DFT results

1. Na4Ho3BiO8 (space group R-3m): DFT-r2SCAN electron occupation of the 2p subshell per oxygen atom 5.0, occupied O 2p band center relative to the valence band maximum -2.50 eV